Calculated properties

Crystal; Case; Theory; Remark; Result
substitutional S on the Ir site at the Σ3 (112)[11̄0] symmetric tilt grain boundary of CsCl-type IrAl; one solute atom per 0.88 nm²; r2SCAN; not checked against measurements; "effect of solute on work of separation, per solute atom, Rice-Wang (positive = cohesion-enhancing, negative = embrittling), ground-state solute site on either fracture surface -3.69 eV; segregation-induced change in ideal work of fracture per unit area, solute at its most stable site on either fracture surface -0.67 J/m2; ΔE_seg,surf vs substitutional site in bulk IrAl, most stable site on either fracture surface, negative if bound -5.09 eV"
Cu_W at the (112)[11̄0] symmetric tilt grain boundary in C11b WSi₂; one solute atom per 0.82 nm²; PBEsol; not checked against measurements; Rice-Wang change in cleavage work per impurity atom (negative when embrittling), impurity left in place on cleavage -2.08 eV
interstitial F at the metastable form of the coincidence interface of Si-terminated NiSi2(111) with O-terminated α-quartz SiO2(0001); one solute atom per 0.88 nm², matched at 7:4 surface cells, rotated by 19.1°, SiO2 strained by 2.4% and 2.4%; RPBE; "the same calculation in r2SCAN missed its lab check; an idealized interface, with no sites tried inside the SiO2; the partner has distorted; the clean interface may be only metastable; the fracture surfaces are metastable; the conductor would break within itself first; the bare oxygen-rich face may have a lower form"; change in Griffith work of interfacial separation per solute atom (Rice-Wang, negative if embrittling), solute on the NiSi₂ fracture surface -0.41 eV
interstitial F at the coincidence interface of Si-terminated CoSi2(111) with two sheets of graphene; one solute atom per 1.10 nm², matched at 3:7 surface cells, rotated by 10.9°, graphene strained by 0.1% and 0.1%; rev-vdW-DF2; "the same calculation in r2SCAN missed its lab check; an idealized interface, with no sites tried inside the graphene"; change in Griffith work of interfacial separation per solute atom (Rice-Wang, negative if embrittling), solute on the CoSi₂ fracture surface -0.60 eV